First-principles data

At the r²SCAN level, Ba₂H₂Br₃Cl in Pm shows a mean electronic relative permittivity of 3.067 and a long-wavelength refractive index (mean over directions) of 1.751.
At the r²SCAN level, CaYAgTe3 in Cmcm (remark: doubtful) shows a mean electronic relative permittivity of 8.448 and a long-wavelength refractive index (mean over directions) of 2.907.
At the r²SCAN+D3(BJ)-ATM level, InAlGaP₃ in Cc shows a mean electronic relative permittivity of 8.733 and a long-wavelength refractive index (mean over directions) of 2.955.
At the r²SCAN level, Mg₂Zn₂STe₂Se in Pm shows a mean electronic relative permittivity of 5.708 and a long-wavelength refractive index (mean over directions) of 2.389.